Sc2Pt2Ga [Immm], (100) surface, 8.5 Å slab
functional: r²SCAN
near-Fermi-level density of states (DOS, window half-width ≈ 0.2 eV): 0.688 states/eV per atom